First-principles data

ZrHfO4 [P2/c, #13]
functional: GGA-PBE
volumetric mass density: 6.391 g/cm3
mean nearest-neighbor separation: 2.076 Å
lattice parameter along the a axis: 5.693 Å
length of lattice vector b: 5.693 Å
lattice parameter c: 6.060 Å
lattice parameter β (conventional cell): 118.0 °